Simulation summary

otherwise H-covered Si(001)-2×1, with its top layer of Ge, band of the symmetric B-H stretch of BH2 bonded to two Ge (one mode per cell) at the reacting site after the step B2H6(g) → BH3* + BH3(g) (at the two atoms of one dimer (bare Ge and bare Ge)), 2.4 nm² cell
functional: r²SCAN+rVV10
remark: not checked against measurements; this method's intensities are noisy on Si and Ge, and weak ones by twofold or more; the product may have lower forms
IR intensity per cell with the field normal to the surface: 21 km/mol

α-cristobalite SiO₂(101) with a single-silanol density of 4.9 nm⁻², band of the Si-O stretch of OH bonded to Hf and Si (mixed with the motion of the slab's own bonds; one mode per cell) at the reacting site before the step O-HfCl3* + NH3 → O-HfCl2(NH2)* + HCl (earlier: HfCl4 binds at O-H and loses Cl as HCl), 1.6 nm² cell
functional: DFT-PBEsol
remark: not checked against measurements; less sure, as it couples to atoms that were held; rough, from few k-points
IR intensity per cell summed over both in-plane directions: 280 km/mol